Computed values

- ZnV3O8 (space group Iba2): r2SCAN+U bulk modulus 121 GPa
- Fe3Pt5Al (space group C2): r2SCAN meta-GGA bulk modulus 213 GPa
- RuIrZn6 (space group Fm-3m): r2SCAN meta-GGA bulk modulus 163 GPa
- SrPb2In2O8 (space group P2_1/m): r2SCAN meta-GGA bulk modulus 107 GPa
- MgHfTaN3 (space group R3m): r2SCAN meta-GGA bulk modulus 229 GPa
- Y2ScPd3 (space group Cmcm): r2SCAN meta-GGA bulk modulus 94 GPa
- Ta4Ag3Al4C2 (space group P-3m1): r2SCAN meta-GGA bulk modulus 153 GPa
- Cs4MgIn2As4 (space group Pccm): r2SCAN meta-GGA bulk modulus 14 GPa
- CaY2Co2Si3O12 (space group I4_1/acd): r2SCAN+U bulk modulus 166 GPa
- silver tantalate (space group C2/m): r2SCAN meta-GGA bulk modulus 71 GPa
- PdPt2Ag12Au21 (space group Pmmm): r2SCAN meta-GGA bulk modulus 142 GPa
- W5ReSi12 (space group Cmmm): r2SCAN meta-GGA bulk modulus 235 GPa